Simulation summary

We ran PBEsol on O2 Pb1 Zn1 (P4mm) (under an applied pressure of 3 GPa) and found that its V/N is 14.7 Å³/atom.